Simulation summary

Q: What does r2SCAN on r2SCAN+rVV10 geometries give for a surface Ge atom (bonded to 3 Si, and to N of the adsorbate; 2.1 Å below the adsorbate-free surface's top heavy atom) beside intact adsorbed pyridine on Si0.5Ge0.5(100)-2×1 with 1 ML of Cl (one on every dimer atom) (θ = 0.82 nm⁻²) (remark: one random arrangement of the alloy; a bond of the surface opens)?
A: The Bader charge on Ge in the ground state is 0.08 e and the Bader charge on Ge in the core-hole state, including the charge of the hole is -0.38 e.